cubic Ni₃Sn (Fm3̄m, cubic) | r2SCAN+rVV10 | DOS within ~0.2 eV of E_F 0.702 states/eV per atom | average Fermi velocity 4.738 10⁵ m/s
rock-salt silver monochloride (Fm3̄m, cubic), (001)-plane biaxial strain: +0.5% | GW (G0W0@LDA) | theoretical energy band gap 2.3 eV; vs observed: unstrained AgCl (rock-salt, Fm-3m): band gap 3.2 eV (300 K, indirect)